Computed values

β-Ga₂O₃ (space group C2/m) doped with 3.2×10²¹ cm⁻³ Ge (8.33% substitution on the Ga sublattice), periodically repeated neutral dopants, site with 4 O neighbors and point symmetry m, r2SCAN lattice constants of the pristine host, no SOC | HSE06 on r2SCAN geometries (remark: not checked against measurements; another form is close in energy, and other methods may prefer it) | Fermi level position above the CBM (pristine host, same electron density, compensating jellium): 2.039 eV
2H-phase MoS₂ (P63/mmc) with 12.5% substitution of Re for Mo (dopant density 2.3×10²¹ cm⁻³), neutral dopants periodically arranged in the layered bulk, cell fixed to the undoped r2SCAN+rVV10 one, spin-orbit interaction omitted | r2SCAN on r2SCAN+rVV10 geometries (remark: not checked against measurements) | rigid-band EF − E_CBM of the pure host at equal electron concentration: 0.196 eV | rigid-band DOS at EF of the host at the same n-type carrier concentration: 2e+22 per eV per cm³
GaAs (F-43m) with Sn on 1.56% of the Ga sites (3.4×10²⁰ cm⁻³), periodic array of neutral dopants, at the undoped r2SCAN lattice, no spin-orbit coupling | TASK on r2SCAN geometries (remark: not checked against measurements) | rigid-band EF − E_CBM of the pure host at equal electron concentration: 0.539 eV | rigid-band DOS at EF of the host at the same n-type carrier concentration: 2.5e+21 per eV per cm³
germanium-doped R3m InGaZnO₄ with a dopant concentration of 3.1×10²¹ cm⁻³ (25% of the gallium sites), crystal with separate Ga and Zn layers, neutral dopants in a periodic supercell, undoped r2SCAN lattice parameters, without SOC | HSE06 on r2SCAN geometries (remark: not checked against measurements) | rigid-band EF − E_CBM of the pure host at equal electron concentration: 2.006 eV | rigid-band DOS at EF of the host at the same n-type carrier concentration: 3.2e+21 per eV per cm³
InGaZnO4 (R3m) with Al on 6.25% of the Zn sites (7.7×10²⁰ cm⁻³), crystal with Ga and Zn in separate layers, periodic array of neutral dopants, at the undoped r2SCAN lattice, no spin-orbit coupling | TASK on r2SCAN geometries (remark: not checked against measurements) | rigid-band EF − E_CBM of the pure host at equal electron concentration: 0.918 eV | rigid-band DOS at EF of the host at the same n-type carrier concentration: 1.5e+21 per eV per cm³
3C-SiC (F-43m) with As on 0.926% of the C sites (4.5×10²⁰ cm⁻³), periodic array of neutral dopants, at the undoped r2SCAN lattice, no spin-orbit coupling | r2SCAN (remark: not checked against measurements) | EF − EC: 0.281 eV
monoclinic β-Ga₂O₃ (C2/m) with 2.5% of the Ga atoms replaced by Hf (9.5×10²⁰ cm⁻³), ordered array of neutral impurities, 6 nearest-neighbor O, pure host's r2SCAN lattice, spin-orbit coupling neglected | HSE06 on r2SCAN geometries (remark: not checked against measurements) | EF − EC: 1.048 eV
Bi-doped SiGe (F-43m, 6.25% of Si sites substituted, 1.5×10²¹ cm⁻³), atomically ordered alloy, neutral dopants on a regular lattice, r2SCAN cell of the dopant-free crystal, SOC off | r2SCAN (remark: not checked against measurements) | rigid-band EF − E_CBM of the pure host at equal electron concentration: 0.359 eV | rigid-band DOS at EF of the host at the same n-type carrier concentration: 6.9e+21 per eV per cm³
heavily As-doped Si₃Ge (P-4m2) with 2.08% substitution on the Ge sublattice (2.5×10²⁰ cm⁻³), atomically ordered alloy, neutral dopants on a regular lattice, r2SCAN cell of the dopant-free crystal, SOC off | LAK on r2SCAN geometries (remark: not checked against measurements; the sampled k-points may miss some valleys) | Fermi level position above the CBM (pristine host, same electron density, compensating jellium): 0.225 eV
As-doped Si (Fd-3m, 3.9×10²⁰ cm⁻³, 0.781 at.% substitutional As), non-SOC calculation, ordered array of neutral impurities, host at its undoped r2SCAN lattice constants | LAK on r2SCAN geometries (remark: not checked against measurements) | rigid-band EF − E_CBM of the pure host at equal electron concentration: 0.158 eV | rigid-band DOS at EF of the host at the same n-type carrier concentration: 4.2e+21 per eV per cm³
3C-SiC:P (F-43m, [P] = 3.0×10²¹ cm⁻³, 6.25% of Si sites), non-SOC calculation, ordered array of neutral impurities, host at its undoped r2SCAN lattice constants | TASK on r2SCAN geometries (remark: not checked against measurements) | rigid-band EF − E_CBM of the pure host at equal electron concentration: 1.031 eV | rigid-band DOS at EF of the host at the same n-type carrier concentration: 5.2e+21 per eV per cm³
hexagonal ZnO (P63mc) with Si substituting for 2.78% of the Zn atoms (1.2×10²¹ cm⁻³), non-SOC calculation, ordered array of neutral impurities, host at its undoped r2SCAN lattice constants | TASK on r2SCAN geometries (remark: not checked against measurements) | Fermi level position above the CBM (pristine host, same electron density, compensating jellium): 1.641 eV